HfO2 (space group Pca21), vacancy of Hf, net spin 0 μB at charge 0 and 1 μB at charge -1; HISS (remark: the same atoms are lower as another defect; a lower electronic state was found; one vibration describes it poorly; such values missed their lab check); SHR in charge state 0, from the geometry of charge state -1 34; accepting-mode phonon energy ħΩ for charge state 0, along the 0/-1 configuration coordinate 92 meV; SHR in charge state -1, from the geometry of charge state 0 130; accepting-mode phonon energy ħΩ for charge state -1, along the 0/-1 configuration coordinate 33 meV
alpha-quartz SiO2 (space group P3_221, no. 154), pair made of a vacant silicon site and a vacant oxygen site (Va_Si–Va_O), net spin 0 μB at charge +2 and 1 μB at charge +1, in a metastable form at charge +2; HISS (remark: a lower electronic state was found; it has rearranged away from the named sites; one charge is never the lowest (negative U); an unsure charge correction; one vibration describes it poorly; from an extrapolated curve; such values missed their lab check); SHR in charge state +2, from the geometry of charge state +1 97